DFT results

When MgTi3Ni4 (space group R-3m) is calculated with OFR2, the density is 6.27 g/cm³ and the states at Fermi level is 0.82 per eV per atom.

We ran DFT-r2SCAN on Ca3SbBO3 (space group P63/mmc) and found that its density is 3.44 g/cm³, its energy above competing phases is -42 meV/atom and its cohesive energy is 5.53 eV/atom.

When monoclinic Ca2LaRuO6 (space group P21) is calculated with DFT-r2SCAN, the density is 5.22 g/cm³, the energy above competing phases is -19 meV/atom and the cohesive energy is 5.86 eV/atom.

We ran DFT-r2SCAN on cubic Ho3Ni6Ga2 (space group Im-3m) and found that its density is 9.64 g/cm³, its energy above competing phases is -19 meV/atom and its states at Fermi level is 0.61 per eV per atom.